Computed values

Task: estimate the rev-vdW-DF2 result for I(ads) on IrAl(110), Al/Ir-terminated.
Answer: nearest-neighbour I_ads–Ir_surf distance 2.81 Å and nearest-neighbour I_ads–Al_surf distance 2.94 Å